DFT results

PBEsol run on Tb3Al (space group Pm-3m, no. 221) finished: bulk modulus = 54 GPa
r2SCAN run on Li3BeGeP3 (space group Cm, no. 8) finished: bulk modulus = 46 GPa
r2SCAN run on TiBeB (space group P63/mmc) finished: bulk modulus = 186 GPa
r2SCAN run on AgPd2Al5O8(OH)2 (space group P2/m, no. 10) finished: bulk modulus = 166 GPa